Computed values

compound & case & functional & remark & result \\
\hline
Si-N bond-breaking reaction in wet etching of silicon nitride by aqueous HF plus H$_{3}$O⁺ (cluster model Si(NH$_{2}$)$_{2}$F-NHSiH$_{3}$) & explicit solvation by 3 extra waters, 1 molar etchant in preassociated form, associative channel & LC-ωPBE-D3(BJ)/SMD//B3LYP-D4 & this method missed its lab check & Gibbs free energy of the reactant complex relative to the separated reactants at 25 °C -13.3 kJ mol⁻¹; free energy of TS1 with respect to the isolated reactants at 25 °C (Si–F formation with 3 H transfers) -3.7 kJ mol⁻¹; Gibbs free energy of the first intermediate (adduct) relative to the separated reactants at 25 °C -94.0 kJ mol⁻¹; ΔG‡(TS2) with respect to the separated reactants for Si–O bond formation at 25 °C -81.8 kJ mol⁻¹; ΔG(separated reactants → adduct Int2) at 25 °C -112.2 kJ mol⁻¹; G$_{rel}$ of the 3rd intermediate (adduct, T = 25 °C, zero at isolated reactants) -98.2 kJ mol⁻¹ \\
the aqueous cleavage of the Ga-O bond of Ga(OH)2(H2O)-OSi(OH)3 (a cluster model of a silicate of Ga) by OH⁻ & 3 further explicit waters, etchant at 1 mol/L, hydrolysis & PBE0-D3(BJ)/SMD//B3LYP-D4 & this method missed its lab check; includes the metal's uptake of water; the metal may hold too few waters; forms with a further bridge, which can be much lower, were left out & Gibbs free energy of the reactant complex relative to the separated reactants at 25 °C -71.3 kJ mol⁻¹; Gibbs energy of the transition state relative to the separated reactants (Ga-O breaks and 2 H transfers, 25 °C) -10.2 kJ/mol; G$_{rel}$ of the product complex (25 °C, reference: infinitely separated reactants) -57.9 kJ mol⁻¹ \\
acid hydrolysis of the Si–O bond in the SiO$_{2}$ cluster model Si(OSiH$_{3}$)$_{3}$-OH by aqueous H$_{3}$O⁺ & 3 additional explicit water molecules, 1 M etchant, associative mechanism & ωB97M-V/C-PCM//B3LYP-D4 & this method missed its lab check; probably too high, as the hydronium must stay beside the bond & Gibbs free energy of the reactant complex relative to the separated reactants at 25 °C 41.3 kJ mol⁻¹; ΔG(INT) vs. separated reactants (adduct, 25 °C) 75.4 kJ mol⁻¹; Gibbs free energy change ΔG on going from the separated reactants to the second TS (Si–O scission) at 25 °C 75.8 kJ mol⁻¹; G$_{rel}$ of the product complex (25 °C, reference: infinitely separated reactants) 40.0 kJ mol⁻¹ \\
H$_{2}$PO$_{4}$⁻-induced Si–O bond scission in Si(CH$_{3}$)$_{3}$–OSiH$_{3}$ (low-k OSG cluster model) in aqueous solution & reactants plus 3 explicit H2O, etchant conc. 1 M, direct non-adduct route & ωB97M-V/SMD//B3LYP-D4 & this method missed its lab check & Gibbs free energy of the reactant complex relative to the separated reactants at 25 °C 21.5 kJ mol⁻¹; Gibbs energy of the transition state relative to the separated reactants (Si-O forms and Si-O breaks, 25 °C) 115.0 kJ/mol; G$_{rel}$ of the product complex (25 °C, reference: infinitely separated reactants) 13.3 kJ mol⁻¹ \\
the aqueous cleavage of the Si-N bond of Si(OH)3-NH2 (a cluster model of silicon nitride) by acid hydrolysis with H3O⁺ & 2 further explicit waters, etchant at 1 mol/L, associative path & DLPNO-CCSD(T)/CBS//B3LYP-D4 plus ωB97M-V/SMD solvation & this method missed its lab check & Gibbs free energy of the reactant complex relative to the separated reactants at 25 °C -22.5 kJ mol⁻¹; ΔG$_{TS1}$ relative to the sum of the isolated reactants (Si–O bond making, T = 25 °C) -15.8 kJ mol⁻¹; ΔG(INT) vs. separated reactants (adduct, 25 °C) -30.0 kJ mol⁻¹; ΔG$_{TS2}$ (Si-N breaking + 4 H transfers, T = 25 °C, relative to the free reactants) 7.3 kJ mol⁻¹; G$_{rel}$ of the product complex (25 °C, reference: infinitely separated reactants) -88.5 kJ mol⁻¹ \\
aqueous Si–N cleavage of the SiF$_{3}$-N(SiH$_{3}$)$_{2}$ cluster model of SiN_x with water as the reactant and HF as the promoter & 3 additional explicit water molecules, 1 M etchant, associative mechanism & ωB97M-V/SMD//B3LYP-D4 & this method missed its lab check & Gibbs free energy of the reactant complex relative to the separated reactants at 25 °C 29.6 kJ mol⁻¹; G(TS1) − G(separated reactants) for Si–F bond formation with H transfer at 25 °C 31.6 kJ mol⁻¹; Gibbs free energy of the first intermediate (adduct) relative to the separated reactants at 25 °C -8.9 kJ mol⁻¹; G$_{rel}$ of the 2nd TS (H transfer, 25 °C, reference: reactants at infinite separation) 21.4 kJ mol⁻¹; ΔG(separated reactants → adduct Int2) at 25 °C 6.3 kJ mol⁻¹; ΔG(isolated reactants → TS3) at 25 °C with the Si-O bond forming in TS3 13.1 kJ mol⁻¹ \\
aqueous-phase scission of the silicon–nitrogen bond in Si(CH$_{3}$)(OH)$_{2}$-NHSiH$_{3}$ (a molecular model for SiCN) by the F⁻ ion & 3 additional explicit water molecules, 1 M etchant, associative mechanism & ωB97M-V/C-PCM//B3LYP-D4 & this method missed its lab check & Gibbs free energy of the reactant complex relative to the separated reactants at 25 °C 18.4 kJ mol⁻¹; ΔG$_{TS1}$ relative to the sum of the isolated reactants (Si–F bond making, T = 25 °C) 58.8 kJ mol⁻¹; Gibbs free energy of the first intermediate (adduct) relative to the separated reactants at 25 °C 43.3 kJ mol⁻¹; G$_{rel}$ of the 2nd TS (H transfer, 25 °C, reference: reactants at infinite separation) 75.6 kJ mol⁻¹; ΔG(separated reactants → adduct Int2) at 25 °C 65.4 kJ mol⁻¹; G$_{rel}$ of the product complex (25 °C, reference: infinitely separated reactants) -0.9 kJ mol⁻¹ \\
the aqueous cleavage of the Si-N bond of Si(NHSiH3)(NH2)2-NH2 (a cluster model of silicon nitride) by H3PO4 & 3 further explicit waters, etchant at 1 mol/L, associative path & PBE0-D3(BJ)/SMD//B3LYP-D4 & this method missed its lab check & Gibbs free energy of the reactant complex relative to the separated reactants at 25 °C -24.3 kJ mol⁻¹; ΔG$_{TS1}$ relative to the sum of the isolated reactants (Si–O bond making, T = 25 °C) 0.1 kJ mol⁻¹; Gibbs free energy of the first intermediate (adduct) relative to the separated reactants at 25 °C -23.4 kJ mol⁻¹; ΔG(separated reactants → adduct Int2) at 25 °C -72.4 kJ mol⁻¹; Gibbs free energy of TS3 (H transfer) relative to the separated reactants at 25 °C -59.7 kJ mol⁻¹; G$_{rel}$ of the 3rd intermediate (adduct, T = 25 °C, zero at isolated reactants) -62.3 kJ mol⁻¹ \\